Computed values

* reaction TaCp2* → Ta(Cp)* + (Cp)* on Si-terminated TaSi2(10-12): harmonic transition-state theory on r2SCAN+rVV10//rev-vdW-DF2 (remark: the same calculation in rev-vdW-DF2 missed its lab check on barriers; the surface itself rearranges; the barrier may be far too high, as the path may not begin at the reactant's lowest pose) log10 of the forward rate constant in s⁻¹ (200 °C) 10.7, log10 of the forward rate constant in s⁻¹ (300 °C) 11.1, log10 of the forward rate constant in s⁻¹ (400 °C) 11.3, log10 of the backward rate constant in s⁻¹ (300 °C, per site at unit coverages) -0.3
* the reaction Ti(HCl)NCl2* → TiNCl2* + HCl* on N/Ti-terminated TiN(100): harmonic transition-state theory on rev-vdW-DF2 (remark: this method missed its lab check on barriers; a bond is so stretched that an adsorbate may be little more than its pieces; freeing the products takes more than this barrier; a reactant or product has no intact minimum) log10 of the forward rate constant in s⁻¹ (200 °C) 11.8, log10 of the forward rate constant in s⁻¹ (300 °C) 12.0, log10 of the forward rate constant in s⁻¹ (400 °C) 12.1
* dissociation of adsorbed CH2CCH2 into adsorbed CH2CCH and H on Ru(10-11): harmonic transition-state theory on r2SCAN+rVV10//rev-vdW-DF2 (remark: the same calculation in rev-vdW-DF2 missed its lab check on barriers) log10 of the forward rate constant in s⁻¹ (200 °C) 11.1, log10 of the forward rate constant in s⁻¹ (300 °C) 11.5, log10 of the forward rate constant in s⁻¹ (400 °C) 11.8, log10 of the backward rate constant in s⁻¹ (300 °C, per site at unit coverages) 5.7, log10 of the reaction probability per collision from the gas (300 °C) 0.0
* transformation of surface-bound Ta(NH)F5 into surface-bound Ta(HF)NF4 on the nitrogen-terminated (10-11) face of epsilon-TaN: harmonic transition-state theory on r2SCAN+rVV10//rev-vdW-DF2 (remark: the same calculation in rev-vdW-DF2 missed its lab check on barriers; a lower path, on which other bonds change too, may exist; the barrier may be far too high, as the path may not begin at the reactant's lowest pose; only an estimate, as no saddle converged) log10 of the forward rate constant in s⁻¹ (200 °C) -10.6, log10 of the forward rate constant in s⁻¹ (300 °C) -6.3, log10 of the forward rate constant in s⁻¹ (400 °C) -3.3, log10 of the backward rate constant in s⁻¹ (300 °C) 9.3
* H atom transfer from adsorbed CH3C(CH3)NCCH3 to the Al-terminated θ-CuAl2(001) surface, leaving CH3C(CH2)NCCH3*: harmonic transition-state theory on r2SCAN+rVV10//rev-vdW-DF2 (remark: the same calculation in rev-vdW-DF2 missed its lab check on barriers) log10 of the forward rate constant in s⁻¹ (200 °C) 1.6, log10 of the forward rate constant in s⁻¹ (300 °C) 3.5, log10 of the forward rate constant in s⁻¹ (400 °C) 4.9, log10 of the backward rate constant in s⁻¹ (300 °C, per site at unit coverages) 5.0
* the reaction NH* → H* + N* on Al/Ir-terminated IrAl(110): harmonic transition-state theory on r2SCAN+rVV10//rev-vdW-DF2 (remark: the same calculation in rev-vdW-DF2 missed its lab check on barriers) log10 of the forward rate constant in s⁻¹ (200 °C) -2.3, log10 of the forward rate constant in s⁻¹ (300 °C) 0.5, log10 of the forward rate constant in s⁻¹ (400 °C) 2.4, log10 of the backward rate constant in s⁻¹ (300 °C, per site at unit coverages) 1.7
* reaction Ir(cyclo[C(CHCH3)CHCHCHCH])(cod)* → Ir(cod)* + cyclo[C(CHCH3)CHCHCHCH]* on Si-terminated IrSi(011) (axes b < a < c), cod: 1,5-cyclooctadiene: harmonic transition-state theory on RPBE//rev-vdW-DF2 (remark: no saddle was found on the path) log10 of the forward rate constant in s⁻¹ (200 °C) 12.1, log10 of the forward rate constant in s⁻¹ (300 °C) 12.4, log10 of the forward rate constant in s⁻¹ (400 °C) 12.7, log10 of the backward rate constant in s⁻¹ (300 °C, per site at unit coverages) 1.3
* the reaction IrO(hfac)* → Ir(hfac)* + O* on Ir(111), hfac: hexafluoroacetylacetonate: harmonic transition-state theory on rev-vdW-DF2 (remark: this method missed its lab check on barriers) log10 of the forward rate constant in s⁻¹ (200 °C) 6.7, log10 of the forward rate constant in s⁻¹ (300 °C) 8.1, log10 of the forward rate constant in s⁻¹ (400 °C) 9.1, log10 of the backward rate constant in s⁻¹ (300 °C, per site at unit coverages) 6.6
* Mo(HI)NI2* → MoNI2* + HI* on the Mo/N-terminated β-Mo2N(001) surface: harmonic transition-state theory on optB88-vdW//rev-vdW-DF2 (remark: the same calculation in rev-vdW-DF2 missed its lab check on barriers; a lower path, on which other bonds change too, may exist; only an estimate, as no saddle converged) log10 of the forward rate constant in s⁻¹ (200 °C) 5.5, log10 of the forward rate constant in s⁻¹ (300 °C) 6.8, log10 of the forward rate constant in s⁻¹ (400 °C) 7.6, log10 of the backward rate constant in s⁻¹ (300 °C, per site at unit coverages) 4.3
* the reaction Rh(C2H5)Cl2* → RhCl2* + C2H5* on Rh(111): harmonic transition-state theory on r2SCAN+rVV10//rev-vdW-DF2 (remark: the same calculation in rev-vdW-DF2 missed its lab check on barriers; the slab's lower magnetic state isn't used) log10 of the forward rate constant in s⁻¹ (200 °C) 7.3, log10 of the forward rate constant in s⁻¹ (300 °C) 8.2, log10 of the forward rate constant in s⁻¹ (400 °C) 8.8, log10 of the backward rate constant in s⁻¹ (300 °C, per site at unit coverages) 7.5
* Me-amd ligand loss from AlH2(Me-amd)* to give AlH2* and Me-amd* on CoAl(110) with Al/Co termination, Me-amd: N,N'-dimethylacetamidinate: harmonic transition-state theory on rev-vdW-DF2 (remark: this method missed its lab check on barriers; the path may rise further; a much lower path may exist; only an estimate, as no saddle converged) log10 of the forward rate constant in s⁻¹ (200 °C) -3.8, log10 of the forward rate constant in s⁻¹ (300 °C) -1.4, log10 of the forward rate constant in s⁻¹ (400 °C) 0.2, log10 of the backward rate constant in s⁻¹ (300 °C, per site at unit coverages) 7.1, log10 of the reaction probability per collision from the gas (300 °C) 0.0
* reaction MoCp2Cl2* + H* → MoCp2Cl* + HCl* on Mo(110): harmonic transition-state theory on rev-vdW-DF2 (remark: this method missed its lab check on barriers; the barrier may be far too high, as the path may not begin at the reactant's lowest pose; probably too high; only an estimate, as no saddle converged) log10 of the forward rate constant in s⁻¹ (200 °C, per site at unit coverages) -19.8, log10 of the forward rate constant in s⁻¹ (300 °C, per site at unit coverages) -13.7, log10 of the forward rate constant in s⁻¹ (400 °C, per site at unit coverages) -9.4, log10 of the backward rate constant in s⁻¹ (300 °C, per site at unit coverages) -22.0